Q: What does transition-state theory on rev-vdW-DF2//r2SCAN+rVV10 give for the reaction Ru(tmm)(CO)3 → Ru(tmm)(CO)2* + CO (Ru(tmm)(CO)3 = tricarbonyl(trimethylenemethane)ruthenium) at a full inhibitor layer of benzoic acid (bound by PhCOOH + NH2* → C7H5O2* + NH3; 4.3 per nm²) on amorphous Si3N4 with 4.3 NH2 and 4.3 NH per nm² (1.16 nm² cell, gas at 10 Pa) (remark: not checked against measurements; from a constrained structure, not a true saddle; its edge-sharing tetrahedra may be unusually reactive; one patch of a glass that a learned potential made; the slab has a lower form; with estimated vibrations)?
A: The log k (base 10, k in s⁻¹) for the surface reaction from the adsorbed state at 250 °C is -37.2.

Q: What does transition-state theory on optB88-vdW//r2SCAN+rVV10 give for the reaction Mo(NMe2)4 → Mo(NMe2)3* + NMe2* (Mo(NMe2)4 = tetrakis(dimethylamido)molybdenum) at a full inhibitor layer of bis(dimethylamino)dimethylsilane (bound by SiMe2(NMe2)2 → SiC6H17N2* + ½ H2; 2.0 per nm²) on bare Mo(110) surface (1.54 nm² surface unit cell, gas-phase pressure of 10 Pa) (remark: not checked against measurements; an unconfirmed saddle; its electronic state is in doubt; the inhibitors move aside, over an unknown barrier; with estimated vibrations)?
A: The log k (base 10, k in s⁻¹) for the surface reaction from the adsorbed state at 250 °C is -9.2.